Simulation summary

[HSE06 with spin–orbit coupling] Si-I, electron carriers: Seebeck coefficient at 900 K (doping 1e+18 per cm³) = -647 μV/K, Seebeck coefficient at 900 K (doping 1e+19 per cm³) = -467 μV/K, Seebeck coefficient at 900 K (doping 1e+20 per cm³) = -275 μV/K, Seebeck coefficient at 900 K (doping 1e+21 per cm³) = -120 μV/K
[r2SCAN with spin–orbit coupling] SmCuO2 (R-3m), holes: Seebeck coefficient at 900 K (doping 1e+18 per cm³) = 923 μV/K, Seebeck coefficient at 900 K (doping 1e+19 per cm³) = 724 μV/K, Seebeck coefficient at 900 K (doping 1e+20 per cm³) = 526 μV/K, Seebeck coefficient at 900 K (doping 1e+21 per cm³) = 330 μV/K
[r2SCAN with spin–orbit coupling] β-ZnC2O4, hole transport: Seebeck coefficient at 900 K (doping 1e+18 per cm³) = 804 μV/K, Seebeck coefficient at 900 K (doping 1e+19 per cm³) = 605 μV/K, Seebeck coefficient at 900 K (doping 1e+20 per cm³) = 407 μV/K, Seebeck coefficient at 900 K (doping 1e+21 per cm³) = 209 μV/K
[r2SCAN with spin–orbit coupling] InVO2(SeO3)2 (Pm), hole transport: Seebeck coefficient at 900 K (doping 1e+18 per cm³) = 764 μV/K, Seebeck coefficient at 900 K (doping 1e+19 per cm³) = 566 μV/K, Seebeck coefficient at 900 K (doping 1e+20 per cm³) = 369 μV/K, Seebeck coefficient at 900 K (doping 1e+21 per cm³) = 182 μV/K
[HSE06 with spin–orbit coupling] AgInGa4Te8 (C2), electrons: Seebeck coefficient at 900 K (doping 1e+18 per cm³) = -452 μV/K, Seebeck coefficient at 900 K (doping 1e+19 per cm³) = -300 μV/K, Seebeck coefficient at 900 K (doping 1e+20 per cm³) = -136 μV/K
[HSE06 with spin–orbit coupling] Hg(OH)F (P212121), electron carriers: Seebeck coefficient at 900 K (doping 1e+18 per cm³) = -557 μV/K, Seebeck coefficient at 900 K (doping 1e+19 per cm³) = -360 μV/K, Seebeck coefficient at 900 K (doping 1e+20 per cm³) = -174 μV/K
[HSE06 with spin–orbit coupling] In2GeS4 (C2/m), electrons: Seebeck coefficient at 900 K (doping 1e+18 per cm³) = -613 μV/K, Seebeck coefficient at 900 K (doping 1e+19 per cm³) = -427 μV/K, Seebeck coefficient at 900 K (doping 1e+20 per cm³) = -239 μV/K, Seebeck coefficient at 900 K (doping 1e+21 per cm³) = -85 μV/K
[HSE06 with spin–orbit coupling] Ca2MgBi2 (Cmc21), electrons: Seebeck coefficient at 900 K (doping 1e+18 per cm³) = -41 μV/K, Seebeck coefficient at 900 K (doping 1e+19 per cm³) = -174 μV/K, Seebeck coefficient at 900 K (doping 1e+20 per cm³) = -147 μV/K
[r2SCAN with spin–orbit coupling] C2H3KS3 (P21/c), electrons: Seebeck coefficient at 900 K (doping 1e+18 per cm³) = -771 μV/K, Seebeck coefficient at 900 K (doping 1e+19 per cm³) = -573 μV/K, Seebeck coefficient at 900 K (doping 1e+20 per cm³) = -374 μV/K, Seebeck coefficient at 900 K (doping 1e+21 per cm³) = -172 μV/K
[HSE] DyIr3B2 (P6/mmm), electron carriers: Seebeck coefficient at 900 K (doping 1e+18 per cm³) = -17 μV/K, Seebeck coefficient at 900 K (doping 1e+19 per cm³) = -17 μV/K, Seebeck coefficient at 900 K (doping 1e+20 per cm³) = -17 μV/K, Seebeck coefficient at 900 K (doping 1e+21 per cm³) = -17 μV/K
[r2SCAN with spin–orbit coupling] Nd2O2Te (I4/mmm), holes: Seebeck coefficient at 900 K (doping 1e+18 per cm³) = 762 μV/K, Seebeck coefficient at 900 K (doping 1e+19 per cm³) = 564 μV/K, Seebeck coefficient at 900 K (doping 1e+20 per cm³) = 366 μV/K, Seebeck coefficient at 900 K (doping 1e+21 per cm³) = 171 μV/K
[HSE] fergusonite HoNbO4, electron carriers: Seebeck coefficient at 900 K (doping 1e+18 per cm³) = -805 μV/K, Seebeck coefficient at 900 K (doping 1e+19 per cm³) = -607 μV/K, Seebeck coefficient at 900 K (doping 1e+20 per cm³) = -409 μV/K, Seebeck coefficient at 900 K (doping 1e+21 per cm³) = -215 μV/K
[HSE06 with spin–orbit coupling] AgAl(SO4)2 (C2/m), hole transport: Seebeck coefficient at 900 K (doping 1e+18 per cm³) = 810 μV/K, Seebeck coefficient at 900 K (doping 1e+19 per cm³) = 612 μV/K, Seebeck coefficient at 900 K (doping 1e+20 per cm³) = 413 μV/K, Seebeck coefficient at 900 K (doping 1e+21 per cm³) = 211 μV/K
[r2SCAN with spin–orbit coupling] Ba2TeSe5 (Cm), hole transport (remark: The undoped crystal's own electrons and holes change the coefficient by 10 μV/K or more up to 10¹⁸ per cm³ at 600 K and up to 10¹⁹ at 900 K, and the second set's often at heavier doping and lower temperature too. Those values, of which some even have their sign reversed, hang on the gap, and on giving electrons and holes the same relaxation time. r2SCAN usually makes a gap too narrow. HSE06 gives these bands a gap of 0.99 eV): Seebeck coefficient at 900 K (doping 1e+18 per cm³) = -21 μV/K, Seebeck coefficient at 900 K (doping 1e+19 per cm³) = 387 μV/K, Seebeck coefficient at 900 K (doping 1e+20 per cm³) = 298 μV/K, Seebeck coefficient at 900 K (doping 1e+21 per cm³) = 125 μV/K
[HSE06 with spin–orbit coupling] Ba3YInS6 (R-3c), hole transport: Seebeck coefficient at 900 K (doping 1e+18 per cm³) = 794 μV/K, Seebeck coefficient at 900 K (doping 1e+19 per cm³) = 595 μV/K, Seebeck coefficient at 900 K (doping 1e+20 per cm³) = 397 μV/K, Seebeck coefficient at 900 K (doping 1e+21 per cm³) = 202 μV/K
[r2SCAN with spin–orbit coupling] wurtz-stannite AgCd2GaS4, electron carriers: Seebeck coefficient at 900 K (doping 1e+18 per cm³) = -416 μV/K, Seebeck coefficient at 900 K (doping 1e+19 per cm³) = -226 μV/K, Seebeck coefficient at 900 K (doping 1e+20 per cm³) = -82 μV/K